Simulation summary

formula; case; method; remark; Pt 4f7/2 binding energy (referenced to the Fermi level, calibrated to one measured line) [eV]; XPS chemical shift of Pt 4f7/2 from the substrate component [eV]
bare (111)-oriented platinum surface; "surface Pt atom (bonded to H and 9 Pt; level with the adsorbate-free surface's top heavy atom; one of 6 alike) beside reacted B2H6 (split into B2H3 (on Pt) and 3 × H (on Pt)), areal coverage of 0.94 per square nanometer"; PBEsol ΔSCF on r²SCAN+rVV10 geometries; "its lab check passed, but had no case like this; other products may be lower"; 70.88; -0.19